Computed values

DFT (r2SCAN) run on Zr₂PtSi₂Ge(100) slab (Pmn2₁), 8.1 Å thick finished: average DOS within approximately ±0.2 eV of the Fermi level = 0.472 states/eV per atom
DFT (PBEsol) run on Zr₂PdGe₂ (P4/mbm) (remark: doubtful: the average over energy may be far from the value at the Fermi level itself, and can even change the other way) finished: average DOS within approximately ±0.2 eV of the Fermi level = 0.473 states/eV per atom
r2SCAN+SOC run on Zr8Bi (I4/mmm), (001) surface, 4.2 Å film (remark: doubtful) finished: average DOS within approximately ±0.2 eV of the Fermi level = 0.898 states/eV per atom
optPBE-vdW run on NiAu(001) slab (P4/nmm), 6.9 Å thick finished: average DOS within approximately ±0.2 eV of the Fermi level = 1.111 states/eV per atom, spin polarization near the Fermi level = -66.03 %, maximum atom-resolved spin moment = 0.557 μB
hybrid DFT (HSE06) run on Co₃Pt₅(110) slab (P4/mmm), 7.6 Å thick (remark: doubtful: the cells may be in different spin or electronic states, so their differences needn't come from the stated change) finished: average DOS within approximately ±0.2 eV of the Fermi level = 0.298 states/eV per atom, spin polarization near the Fermi level = -10.58 %, maximum atom-resolved spin moment = 2.558 μB
WC run on VCr₂Mn (F-43m) (remark: doubtful) finished: average DOS within approximately ±0.2 eV of the Fermi level = 0.470 states/eV per atom, average Fermi velocity = 2.658 10⁵ m/s, maximum atom-resolved spin moment = 1.706 μB
DFT (PBEsol) run on La₃CoGa₃Ge₂(10-10) slab (P-62m), 12.4 Å thick finished: average DOS within approximately ±0.2 eV of the Fermi level = 0.553 states/eV per atom, maximum atom-resolved spin moment = 0.000 μB
DFT (PBEsol) run on Hf2IrSi2, (100) film, about 8 Å thick (on the ordered crystal's own axes), with Ni for the outermost Ir finished: average DOS within approximately ±0.2 eV of the Fermi level = 0.822 states/eV per atom